Computed values

Mo3Rh (space group Pm-3n) was studied in r2SCAN meta-GGA, where its cell volume per atom equals 15 Å3/atom.
HfZr4Zn5 (space group P4/mmm) was studied in r2SCAN meta-GGA, where its cell volume per atom equals 18 Å3/atom.
Within HISS+SOC, Cs3Al2GaBi3H3 (space group R3) is found to have a cell volume per atom of 30 Å3/atom.
Within PBEsol+D3, K6ZnCdH10 (space group No. 121) is found to have a cell volume per atom of 17 Å3/atom.
Within DFT (PBEsol), RbK2OCl (space group No. 127) is found to have a cell volume per atom of 27 Å3/atom.
LaBi2Sb2 (space group Cmcm) was studied in DFT (PBEsol), where its cell volume per atom equals 29 Å3/atom.
Within Stillinger-Weber (force field), CdZnS2 (space group No. 8) is found to have a cell volume per atom of 22 Å3/atom.
Within r2SCAN meta-GGA, MoCo3Si2Ge2 (space group No. 1) is found to have a cell volume per atom of 12 Å3/atom.